Calculated properties

| Compound | Symmetry | System | Functional | Remark | Result |
|---|---|---|---|---|---|
| MnFeNi6 | P4/mmm | V_Ni⁰ defect (next to 4 Fe and 8 Ni), 32-atom cell, from the pure elements | r2SCAN | doubtful: it includes the strain energy of another functional's geometry | formation energy 1.83 eV |
| MgInBi(110) surface | F-43m | 5.0 Å film | SG4 | doubtful | work function Φ 3.63 eV |
| Mg2ScPd2 | P-3m1 | - | PET-OMAD-S (machine-learned potential) | - | E_f -0.61 eV/atom |
| Sc4AsTeSe3 | Cm | - | r2SCAN | - | DOS within ~0.4 eV of EF 0.353 states/eV per atom; polycrystalline shear modulus in the Voigt-Reuss-Hill approximation 43.17 GPa; Young's modulus (Voigt–Reuss–Hill average) 105.1 GPa; mixing enthalpy with respect to I4/m Sc4AsSe4 and I4/m Sc4AsTe4 23.50 meV atom⁻¹; Poisson's ratio (Voigt–Reuss–Hill average) 0.218; longitudinal acoustic velocity (polycrystalline average) 4.965 km s⁻¹ |